Computed values

Li2PtGa in F-43m by DFT-PBEsol => electron-phonon coupling constant λ 0.408, electrons' mean free path at 300 K 10.83 nm
C3Ti2W in Cm by DFT-r2SCAN (remark: doubtful) => electron-phonon coupling constant λ 0.517, electrons' mean free path at 300 K 2.584 nm
YNi2B2C in I4/mmm, +2.4% biaxial strain in the (100) plane by DFT-r2SCAN => electron-phonon coupling constant λ 0.971, electrons' mean free path at 300 K 3.245 nm
Al2SiTi in Cmcm, at the lattice parameters of ZrAl2Si by DFT-r2SCAN => electron-phonon coupling constant λ 0.375, electrons' mean free path at 300 K 5.711 nm
NiSi2 in Fm-3m by DFT-PBEsol => electron-phonon coupling constant λ 0.269, electrons' mean free path at 300 K 13.46 nm
AgMgRuSi in F-43m by DFT-r2SCAN (remark: doubtful: two programs disagree under PBEsol) => electron-phonon coupling constant λ 0.653
Al2Cu4NbTi in Pmm2 by DFT-r2SCAN => electron-phonon coupling constant λ 0.367, electrons' mean free path at 300 K 3.583 nm
Al4CdPdY2 in Amm2 by DFT-r2SCAN => electron-phonon coupling constant λ 0.326, electrons' mean free path at 300 K 6.938 nm
PtCoO2 in R-3m, +1.5% shear strain between [1-100] and [11-20] by DFT-PBEsol => electron-phonon coupling constant λ 0.066, electrons' mean free path at 300 K 54.94 nm
MoTaWZr in Pm by DFT-r2SCAN => electron-phonon coupling constant λ 0.737, electrons' mean free path at 300 K 4.081 nm
NbMo3 in Fm-3m by DFT-r2SCAN => electron-phonon coupling constant λ 0.356, electrons' mean free path at 300 K 13.68 nm
LaMgRh4 in F-43m by DFT-r2SCAN => electron-phonon coupling constant λ 0.702, electrons' mean free path at 300 K 2.627 nm
Cu3In in Pm-3m by DFT-r2SCAN => electron-phonon coupling constant λ 0.339, electrons' mean free path at 300 K 15.36 nm
Ga2MoTi2 in C2/m by DFT-r2SCAN => electron-phonon coupling constant λ 0.545, electrons' mean free path at 300 K 3.646 nm
AgCa2Ga in Fm-3m by DFT-r2SCAN => electron-phonon coupling constant λ 0.446, electrons' mean free path at 300 K 6.472 nm
AuIr3 in Cmmm, at the lattice parameters of Pt3Au by DFT-PBEsol => electron-phonon coupling constant λ 0.758, electrons' mean free path at 300 K 2.462 nm
W7Ir in C2/m by DFT-r2SCAN => electron-phonon coupling constant λ 0.697, electrons' mean free path at 300 K 3.863 nm
C4Nb2TaW in Pmm2, at the lattice parameters of TaWMo2C4 by DFT-r2SCAN => electron-phonon coupling constant λ 0.939, electrons' mean free path at 300 K 2.440 nm
body-centered cubic Ba by DFT-PBEsol => electron-phonon coupling constant λ 0.273, electrons' mean free path at 300 K 9.168 nm
PtAl3 in Cmcm by DFT-r2SCAN => electron-phonon coupling constant λ 0.315, electrons' mean free path at 300 K 16.45 nm
MoTa2W3 in Cmm2 by DFT-r2SCAN => electron-phonon coupling constant λ 0.271, electrons' mean free path at 300 K 14.37 nm
S4Sc3 in I4/mmm, under biaxial strain of +1.6% in the (100) plane, other dimensions fixed by DFT-r2SCAN => electron-phonon coupling constant λ 0.280, electrons' mean free path at 300 K 8.017 nm
CoMo2P in Amm2, at the lattice parameters of Ta2CoP by DFT-PBEsol (remark: doubtful) => electron-phonon coupling constant λ 0.430, electrons' mean free path at 300 K 4.259 nm
Al2LaSc in Fm-3m, at the lattice parameters of LaScZn2 by DFT-PBEsol => electron-phonon coupling constant λ 0.236, electrons' mean free path at 300 K 8.667 nm
CuMoPtTa in Pmmm, at the lattice parameters of TaMoIrPt by DFT-PBEsol => electron-phonon coupling constant λ 0.623, electrons' mean free path at 300 K 4.398 nm
Cu2Sc2Zn in Immm by DFT-r2SCAN => electron-phonon coupling constant λ 0.519, electrons' mean free path at 300 K 4.049 nm
Ta2NbTiN4 in Pmm2, on the lattice of Ta2NbVN4 by DFT-r2SCAN => electron-phonon coupling constant λ 0.331, electrons' mean free path at 300 K 5.463 nm
MgYPdRh in F-43m, on the lattice of MgYPdAg by DFT-r2SCAN => electron-phonon coupling constant λ 0.289, electrons' mean free path at 300 K 8.950 nm
CCdZr3 in Pm-3m by DFT-PBEsol => electron-phonon coupling constant λ 0.352, electrons' mean free path at 300 K 5.020 nm
HfTi2AlC4 in Pmmm, on the lattice of HfZr2AlC4 by DFT-PBEsol => electron-phonon coupling constant λ 0.701, electrons' mean free path at 300 K 3.251 nm
rutile O2Ru, [100] axis strained uniaxially by +1.5% by DFT-r2SCAN => electron-phonon coupling constant λ 0.645, electrons' mean free path at 300 K 5.389 nm
AlAuLa in Imm2 by DFT-PBEsol => electron-phonon coupling constant λ 0.390, electrons' mean free path at 300 K 4.833 nm